DFT results

According to r2SCAN+rVV10, spinel cadmium indium selenide has a bulk modulus of 63 GPa.
At the r2SCAN+rVV10 level, Hg24Cd7CoSe32 in Cm shows a bulk modulus of 53 GPa.
According to DFT-r2SCAN, MnZnSb (manganese zinc antimonide) in P2_1/m, #11 has a bulk modulus of 58 GPa.
According to r2SCAN+U+rVV10, ZnMnCl4 (zinc manganese chloride) in Cmcm, #63 has a bulk modulus of 31 GPa.
At the DFT-r2SCAN level, ordered ZnTe0.2Se0.8 in I-4m2, #119 shows a bulk modulus of 62 GPa.
At the DFT-r2SCAN level, Y2AuAl6Ge4 (yttrium gold aluminum germanide) in R-3m, #166 shows a bulk modulus of 87 GPa.
At the DFT-r2SCAN level, Sc5Ga2O2 (scandium gallium oxide) in Imma, #74 shows a bulk modulus of 95 GPa.
At the DFT-r2SCAN level, BiIrSe in P213 shows a bulk modulus of 128 GPa.